Crystal & Symmetry & Theory & Enthalpy of mixing ΔH_mix from the Fm3̄m end members AlN and TiN [meV/atom] \\
\hline
TiAlN2 & P4/mmm & MEAM (force field) & 109.8 \\